First-principles data

amorphous Ga-Zn oxide (Ga:Zn = 2:1), O atom (neighbours Ga at 1.87 Å (which has 4 O), Ga at 1.89 Å (4 O), Ga at 1.92 Å (5 O)), defect-free, quenched sample 6; HSE06 ΔSCF on r2SCAN geometries (remark: not checked against measurements; a learned potential made the glass); O 1s core-level binding energy shift relative to the O average in the defect-free film 0.50 eV
MgO (Fm-3m), Ti on Mg's site next to a vacancy of Mg, charge 0, atom: O with 1 Ti at 2.00 Å and 5 Mg at 2.14 to 2.25 Å, 2.0 Å from the defect; PBEsol ΔSCF on r2SCAN geometries (remark: such values missed their lab check); change in oxygen 1s binding energy from its perfect-crystal value 0.62 eV
a-In-Zn-O (cation ratio In:Zn = 2:1), O atom (neighbours Zn at 1.86 Å (which has 4 O), In at 2.09 Å (5 O), In at 2.09 Å (6 O)), defect-free, quenched sample 6; HSE06 ΔSCF on r2SCAN geometries (remark: not checked against measurements; a learned potential made the glass); O 1s core-level binding energy shift relative to the O average in the defect-free film -0.05 eV
a-In-Ga-O (cation ratio In:Ga = 2:1), O atom (neighbours Ga at 1.88 Å (which has 4 O), In at 2.13 Å (5 O), In at 2.23 Å (5 O), In at 2.53 Å (6 O); 1.82 Å from the defect) at an O vacancy (charge +2; the missing O was bonded to 1 In and 2 Ga; nearest metals Ga at 2.1 Å, Ga at 2.2 Å, In at 2.3 Å, Ga at 3.2 Å and In at 3.5 Å); LAK ΔSCF on r2SCAN geometries (remark: not checked against measurements; a learned potential made the glass; without the cell's charged background, about 0.2 eV higher per unit of positive charge); O 1s core-level binding energy shift relative to the O average in the defect-free film 0.45 eV